Compound	Case	Theory	Remark	Result
amorphous multicomponent oxide with In, Ga and Zn cations in a mole ratio of 3:1:2	nearest metal to an H on metal at interstitial H (charge -1)	r2SCAN meta-GGA	such values missed their lab check; a learned potential made the glass; some sites aren't minima in HSE06; some sites include a lasting rearrangement of the glass; most sites probably have a lower form	magnitude of the ⁶⁷Zn quadrupole coupling constant C_Q, averaged over 10 sites where the metal is Zn 13.8 MHz; minimum magnitude of the ⁶⁷Zn quadrupolar coupling constant C_Q over 10 sites where that atom is Zn 9.7 MHz; greatest magnitude of C_Q = e²qQ/h for ⁶⁷Zn among 10 sites where the species is Zn 24.0 MHz; 1σ spread in the magnitude of C_Q(⁶⁷Zn) across 10 Zn sites 4.2 MHz; size of the quadrupole coupling C_Q of ⁶⁷Zn (mean over the 4 sites where it's bonded to 3 O and 1 H) 12.8 MHz; size of the quadrupole coupling C_Q of ⁶⁷Zn (mean over the 6 sites where it's bonded to 4 O and 1 H) 14.5 MHz
amorphous InGaZnO4 of low density (4.75 g/cm³)	nearest metal to an H on metal at an O vacancy holding one H (charge -1; with two electrons trapped on metals)	r2SCAN meta-GGA	such values missed their lab check; a learned potential made the glass; some sites may ionize in a larger cell; most sites are probably less stable than at charge +1	magnitude of the ⁶⁷Zn quadrupole coupling constant C_Q, averaged over 4 sites where the metal is Zn 34.8 MHz; minimum magnitude of the ⁶⁷Zn quadrupolar coupling constant C_Q over 4 sites where that atom is Zn 22.0 MHz; greatest magnitude of C_Q = e²qQ/h for ⁶⁷Zn among 4 sites where the species is Zn 51.8 MHz; 1σ spread in the magnitude of C_Q(⁶⁷Zn) across 4 Zn sites 12.8 MHz
amorphous multicomponent oxide with In, Ga and Zn cations in a mole ratio of 4:2:3	nearest metal to an H on metal at an O vacancy holding one H (charge +1)	r2SCAN meta-GGA	such values missed their lab check; a learned potential made the glass; some sites include a lasting rearrangement of the glass	magnitude of the ⁶⁷Zn quadrupole coupling constant C_Q, averaged over 4 sites where the metal is Zn 21.3 MHz; minimum magnitude of the ⁶⁷Zn quadrupolar coupling constant C_Q over 4 sites where that atom is Zn 16.7 MHz; greatest magnitude of C_Q = e²qQ/h for ⁶⁷Zn among 4 sites where the species is Zn 26.8 MHz; 1σ spread in the magnitude of C_Q(⁶⁷Zn) across 4 Zn sites 4.9 MHz; average magnitude of C_Q(⁷¹Ga) over 7 such Ga sites 20.7 MHz; ⁷¹Ga nuclear quadrupole coupling constant C_Q (smallest absolute value, 7 sites with Ga in that position) 11.3 MHz